ordered Sn0.25Ge0.75Te0.25Se0.75 in #6 by rVV10 → lattice constant a 4.570 Å, lattice constant b 4.101 Å, lattice constant c 11.66 Å
Ga2Al2N3P in #6, O_N (site 3 of 3), 1 in 12 by LDA → lattice constant a 5.300 Å, lattice constant b 3.285 Å, lattice constant c 5.889 Å, mean distance from the doped site to its 4 nearest neighbours 2.141 Å, change in volume per atom 1.340 %
AgAl in P2/m by PBE → lattice constant a 5.092 Å, lattice constant b 2.936 Å, lattice constant c 9.269 Å
Ta2NbSi6 in C222, Hf substituting for Nb, 1 in 4 by PBE → lattice constant a 4.820 Å, lattice constant b 8.340 Å, lattice constant c 6.622 Å, mean distance from the doped site to its 10 nearest neighbours 2.741 Å, change in volume per atom 0.738 %
trigonal BaSi2 in P-3m1, Sr substituting for Ba, 1 in 9 by PBE → lattice constant a 4.072 Å, lattice constant c 5.339 Å, mean distance from the doped site to its 6 nearest neighbours 3.287 Å, change in volume per atom -0.657 %
ordered W0.5Mo0.5Se2 in #164, Sb_Se (site 2 of 4), 1 in 24 by PBE+D3(BJ) → lattice constant a 3.287 Å, lattice constant c 25.53 Å, mean distance from the doped site to its 3 nearest neighbours 2.744 Å, change in volume per atom 0.532 %
TaNbV2O10 in P4, N substituting for O (site 1 of 4), 10% N by PBEsol → lattice constant a 6.822 Å, lattice constant c 3.987 Å, mean distance from the doped site to its nearest neighbour 1.758 Å, change in volume per atom 0.606 %
sphalerite (ZnS) by PBE → lattice constant a 5.440 Å; vs lab value: a = 5.42 Å (β)
ordered Ba0.5Ca0.5HfO3 in #121 by LDA → lattice constant a 5.655 Å, lattice constant c 8.234 Å, density 7.950 g/cm³, mean distance to the nearest neighbour 2.162 Å, mean distance from Hf to its 6 nearest neighbours 2.059 Å
ordered HfGe0.5Si0.5Te in #115 by PBEsol → lattice constant a 3.692 Å, lattice constant c 9.282 Å
ordered BaZr0.5Ti0.5O3 in #225 by PBEsol → lattice constant a 8.166 Å
ZrHfO4 in P-4m2, In substituting for Hf, 1 in 4 by PBEsol → lattice constant a 3.604 Å, lattice constant c 5.142 Å, mean distance from the doped site to its 4 nearest neighbours 2.116 Å, change in volume per atom 1.758 %
InVO3 in #62 by PBEsol → lattice constant a 5.343 Å, lattice constant b 7.642 Å, lattice constant c 5.217 Å, density 6.665 g/cm³, mean distance to the nearest neighbour 2.020 Å, shortest distance between two atoms 1.974 Å
AlGa5As6 in #8 by PBE → lattice constant a 7.057 Å, lattice constant b 12.22 Å, lattice constant c 7.057 Å
RuO2 in P42/mnm by PBEsol → lattice constant a 4.466 Å, lattice constant c 3.094 Å, density 7.161 g/cm³, mean distance to the nearest neighbour 1.933 Å, shortest distance between two atoms 1.933 Å; vs lab value: a = 4.51, c = 3.11 Å (tetragonal), density = 7 g/cm³
NaLuS2 in #166 by r²SCAN → lattice constant a 3.885 Å, lattice constant c 19.82 Å; vs lab value: a = 3.885, c = 19.87 Å (α-NaFeO2 type, X-ray diffraction)
Si3As2P, sheet by PBEsol (remark: doubtful: the k-mesh, or the interpolation on it, may be too coarse) → lattice constant a 3.648 Å, lattice constant b 20.68 Å
In3NAs2 in #156, Ge_As (site 1 of 2), 25% Ge by LDA → lattice constant a 3.937 Å, lattice constant c 10.20 Å, mean distance from the doped site to its 4 nearest neighbours 2.609 Å, change in volume per atom -0.691 %
ordered In0.5Ga0.5P in #166 by r²SCAN → lattice constant a 3.750 Å, lattice constant c 18.43 Å
cubic antiperovskite Cu3PdN by PBE → lattice constant a 3.889 Å, density 8.782 g/cm³, mean distance to the nearest neighbour 2.106 Å, mean distance from Cu to its 2 nearest neighbours 1.944 Å
Pb2TiSnO6 in #107, F_O (next to 1 Sn), 8.33% F by PBE → lattice constant a 5.527 Å, lattice constant c 10.13 Å, mean distance from the doped site to its nearest neighbour 2.243 Å, change in volume per atom 3.854 %
Zr2Au in #139 by PBE → lattice constant a 3.308 Å, lattice constant c 11.69 Å, density 9.851 g/cm³, mean distance to the nearest neighbour 2.998 Å, shortest distance between two atoms 2.998 Å; vs lab value: a = 3.28, c = 11.6 Å (C11b)
ordered In0.5Al0.5P0.5Sb0.5 in #25 by PBEsol → lattice constant a 4.205 Å, lattice constant b 4.272 Å, lattice constant c 6.007 Å
Ge3Si2C in #156 by PBEsol → lattice constant a 3.715 Å, lattice constant c 9.147 Å